DFT-LDA predicts that a substitutional Ag impurity at the Zr site (Ag_{Zr}) in 1T-zirconium ditelluride (P-3m1, #164) (1/9 substitution) has a DOS within ~0.4 eV of EF of 0.447 states/eV per atom. rev-vdW-DF2 predicts that a substitutional Mn impurity at the Ni site (Mn_{Ni}) in tetragonal Ga1 Ni1 Ru1 V1 (I-4m2, #119) (1/8 substitution) has a DOS within ~0.4 eV of EF of 0.782 states/eV per atom.